compound, space group, method, result
Cs2Cu(SO4)2·6H2O, #14, DFT (r2SCAN), E(VB) − E(VB−1) in the spin channel of the valence-band maximum 0.00 eV; energy distance to the opposite-spin VBM 0.66 eV
CuLi3Np2Se6, #12, DFT (r2SCAN), m*_DOS (electrons) 28 m_e; effective conduction band density of states (300 K) 3.7e+21 cm^-3; energy of the next same-spin conduction band above the lowest conduction band 0.00 eV; mh* 3.2 m_e; hole DOS effective mass 4.9 m_e; hole effective density of states (Nv) at 300 K 2.7e+20 cm^-3
AgAu3Ca3, #44, DFT (r2SCAN), electronic DOS at the Fermi energy 0.43 per eV per atom
C4H8I2N4Zn, #14, r2SCAN+rVV10, calculated band gap 4.24 eV
Ba5PdAu4, P4/mmm, DFT (r2SCAN), "plasma energy ħω_p 4.47 eV; root-mean-square Fermi velocity 5.74 ×10⁵ m/s; figure of merit ρ0λ 15.2 ×10⁻¹⁶ Ω m²; minimum plasma frequency 4.21 eV; ωp,max 4.59 eV; ρ × λ (best axis) 14.1 ×10⁻¹⁶ Ω m²"
NaCu2CmF8, #97, DFT (r2SCAN), m(Cu) -0.76 μ_B; Cm magnetic moment 6.44 μ_B; m(F) -0.05 μ_B
HgKLaSe3, #63, r2SCAN+rVV10, absolute value of eQV_zz/h at the lanthanum nucleus 27.1 MHz; highest pure quadrupole resonance frequency of lanthanum 5.68 MHz
CaH2P2O7, C2/c, r2SCAN with spin–orbit coupling, valence-band spin splitting Δv 0.00 meV; linear spin-splitting coefficient for holes 0.00 eV Å; conduction-band spin splitting 0.00 meV; spin-splitting coefficient αCB 0.00 eV Å
C10H15CaNO9P2, #2, hybrid DFT (HSE06), calculated band gap 4.61 eV
CrH8Mg3, #19, r2SCAN with spin–orbit coupling, valence-band spin splitting Δv 4 meV; conduction-band spin splitting 3 meV
MnPd10, C2/m, DFT (r2SCAN), stiffness matrix element C44 89.0 GPa; stiffness matrix element C55 43.5 GPa; stiffness matrix element C66 88.3 GPa; stiffness matrix element C15 -15.3 GPa; stiffness matrix element C25 0.4 GPa; stiffness matrix element C35 15.8 GPa
Al3Ca2Ru, #194, DFT (r2SCAN), bulk modulus 75 GPa